Calculated properties

G0W0@ωB97X-D3(BJ)//ωB97X-D3(BJ) predicts that gaseous Ru(NH2)(hfac)(CO)2 (name: amidodicarbonyl(hexafluoroacetylacetonato)ruthenium) (remark: not checked against measurements) has a binding energy of occupied level 31 (counted from the highest, with levels of like energy grouped) of 32.8 eV, a binding energy of occupied level 32 (counted from the highest, with levels of like energy grouped) of 35.2 eV, a binding energy of occupied level 33 (counted from the highest, with levels of like energy grouped) of 38.4 eV and a binding energy of occupied level 34 (counted from the highest, with levels of like energy grouped) of 41.1 eV.
G0W0@ωB97X-D3(BJ)//ωB97X-D3(BJ) gives gaseous CoCp(C2Me2) (name: (2-butyne)(cyclopentadienyl)cobalt) (remark: not checked against measurements; a ground state's spin is unsure) a binding energy of occupied level 31 (counted from the highest, with levels of like energy grouped) of 23.6 eV, a binding energy of occupied level 32 (counted from the highest, with levels of like energy grouped) of 24.9 eV and a binding energy of occupied level 33 (counted from the highest, with levels of like energy grouped) of 26.6 eV.